First-principles data

r2SCANh run on In2ZnMg3P2N8 [P1, #1] finished: theoretical band gap = 3.0 eV
rVV10 run on Cu4AgPt3 [Pmm2, #25] finished: density of states within about 0.2 eV of the Fermi energy = 0.495 states/eV per atom
r²SCAN run on Ti5Ni3 [P4/mmm], -1.2% biaxial strain in the (001) plane finished: perpendicular strain ε⊥ along the (001) normal = 1.745 %
r²SCAN run on RhCoTiSi [Cmmm, #65] finished: lattice constant a = 5.490 Å, lattice constant b = 6.696 Å, cell parameter along the c axis = 10.97 Å, calculated density = 7.833 g/cm^3, average nearest-neighbour interatomic distance = 2.550 Å, minimum distance from Ti to its nearest neighbors = 2.517 Å
HSE06 run on Sc5SeTe4 [R-3m] finished: theoretical band gap = 0.0 eV
SevenNet-l3i5 (machine-learned potential) run on Cs2YScSe4 [P-3m1] finished: bulk modulus B0 = 34 GPa
PET-OMat-S+D3(BJ) (machine-learned potential) run on MgBe4Te5 [I-4m2, #119] finished: V/N = 24 A^3/atom
r²SCAN run on USb2 (uranium diantimonide) [Pnma, #62] (remark: doubtful: differences from other cells or methods may come from unequal k-meshes, smearings or other settings) finished: degree of spin polarisation around EF = 56.69 %
M11 run on GeF4 (germanium tetrafluoride) [I-43m, #217], at a pressure of 2 GPa finished: theoretical band gap = 13.7 eV
r²SCAN run on ZnHg4Se2Te3 [R3m, #160], shear strain of +4.5% between the [0001] and [1-100] directions finished: elastic strain energy = 2.597 meV atom⁻¹, shear stress component = 0.585 GPa
r2SCANh run on Cd3ZnSeTe3 [Amm2, #38] finished: theoretical minimum direct energy gap = 1.563 eV
SevenNet-0 (machine-learned potential) run on InGaAlSb3 [Cm] finished: V/N = 28 A^3/atom